DFT results

crystal & space group & system & functional & remark & result \\
\hline
praseodymium orthogallate (PrGaO3) & R-3c, No. 167 & (10-14)-oriented surface & r2SCAN & - & surface energy per unit area 1.2 J m⁻² \\
silver monofluoride (AgF) & Pm-3m, No. 221 & (211)-oriented surface & r2SCAN & - & surface energy per unit area 0.5 J m⁻² \\
HoBiS3 & Pnma, No. 62 & - & r2SCAN & - & E_form -1.4 eV per atom \\
AgCuZnSnTe4 & I-4, No. 82 & temperature: 300 & HSE06 & - & largest principal value of the lattice thermal conductivity tensor at 300 K (HSE06, phonon BTE) 3.68 W/(m K); average isotopically pure lattice thermal conductivity at 300 K (BTE, HSE06) 3.44 W/(m K); proportion of heat-carrying phonon scattering due to 4-phonon interactions at 300 K (Peierls-Boltzmann equation, HSE06 hybrid functional) 19.0 %; Λ50 at 300 K (phonon BTE, HSE06) 113.0 nm; lattice thermal conductivity along the a axis at 300 K from the Boltzmann transport equation with HSE06 3.68 W/(m K); lattice thermal conductivity along the b axis at 300 K from the Boltzmann transport equation with HSE06 3.68 W/(m K) \\
BaMg2P2 & P-3m1, No. 164 & (20-21)-oriented surface & r2SCAN+rVV10 & - & surface energy per unit area 0.8 J m⁻² \\
KAuSn & C2/m, No. 12 & - & the Boltzmann equation for a metal (on r2SCAN's electron-phonon coupling, with PBEsol's spin-orbit correction) & - & r2SCAN electron mean free path at 300 K, including any spin-orbit correction 6.2 nm; ρph(300 K) from r2SCAN with any SOC correction 52.18 micro-ohm cm; r2SCAN resistivity of a square wire of width 8 nm at 300 K, including any spin-orbit correction 54.0 micro-ohm cm; Drude relaxation time at 300 K 8.4 fs; maximum-to-minimum directional resistivity ratio from r2SCAN with any spin-orbit coupling correction 4.75; electrical resistivity due to phonon scattering at 300 K in the direction of highest conductivity (r²SCAN plus any spin-orbit coupling correction) 35.54 micro-ohm cm \\
Ca3ZnGe3 & Imm2, No. 44 & - & r2SCAN & - & average volume per atom 24 A^3/atom \\
MnV2O5 & Cmcm, No. 63 & - & r2SCAN+U with the gap of HSE06, with independent particles & - & 193 nm k value of the film 0.52; film RI at 193 nm 2.32 \\
Cd2GeSe4 & I-42m & (100) surface & r2SCAN & - & surface energy per unit area 0.3 J m⁻² \\
Zr2NiGa3 & Cm & - & r2SCAN & - & net magnetization 0.0 μB per atom \\
La3AgSnS7 & P63, No. 173 & temperature: 900, carriers: electrons, doping: 19 & r2SCAN's bands with HSE06's correction to the gap (with spin-orbit coupling) & - & computed band gap with SOC 2.93 eV \\
CaGeTe2 & R-3m, No. 166 & - & r2SCAN & - & modulus of rigidity (G) 30 GPa; Young's modulus E 74 GPa \\
Nb3Fe8Al & P3m1, No. 156 & - & r2SCAN & the magnetic order is undecided & highest magnetic moment on any atom 2.53 Bohr magnetons; saturation magnetization 1.17 T; abs(P(EF)) 29 %; energy of the lowest non-ferromagnetic order relative to the ferromagnetic state 2 meV per magnetic atom \\
AgBSe2 & I-42d, No. 122 & (110)-oriented surface & r2SCAN+rVV10 & - & surface energy per unit area 0.3 J m⁻² \\
B3 beryllium selenide & - & (110)-oriented surface & r2SCAN & - & surface energy per unit area 0.6 J m⁻² \\
CaMnSnO4 & Pnma, No. 62 & (100)-oriented surface & r2SCAN+U & - & surface energy per unit area 0.8 J m⁻² \\
In2AsP & I-42d, No. 122 & - & derived from AMSET without the carriers' screening of phonons (r2SCAN's bands fitted to HSE06's, with spin-orbit coupling), and from the phonons' Boltzmann equation (r2SCAN+rVV10) & - & ZT_max (p-type, T = 600 K, κph scaled from 300 K) 0.132 \\
CaFeF5 & P21/c, No. 14 & - & r2SCAN & - & net magnetization 0.0 μB per atom \\
TiTa4W3 & Pmmm, No. 47 & - & r2SCAN & - & average volume per atom 17 A^3/atom \\
Ba3Si2As4 & C2/c, No. 15 & - & HSE06 with spin-orbit coupling where it matters, at 300 K & - & n-type DOS effective mass md* at the HSE06 level 0.55 mₑ \\
Cd2ZnSe3 & Imm2, No. 44 & - & HSE06 & - & largest principal value of the lattice thermal conductivity tensor at 300 K (HSE06, phonon BTE) 6.84 W/(m K) \\
Sr4Pd5Zn3 & P-6m2, No. 187 & - & r2SCAN & - & computed energy gap 0.0 eV \\
AgCdAlTe3 & C2221, No. 20 & - & r2SCAN+rVV10 & - & E_form -0.4 eV per atom \\
hexagonal barium titanium oxide & - & - & the Bethe-Salpeter equation (on r2SCAN's bands) & - & BSE-calculated electron–hole binding energy of the lowest-lying spin-singlet exciton 0.354 eV; singlet–triplet exchange splitting of the lowest exciton 24.7 meV; f_osc (first bright exciton, optimal polarization) 2.3 per nm³; total oscillator strength density of the lowest-lying bright exciton 0.76 per nm³; energy of the first non-dark singlet exciton relative to the lowest singlet 160 meV; splitting between the lowest singlet exciton and the first bright exciton 301 meV \\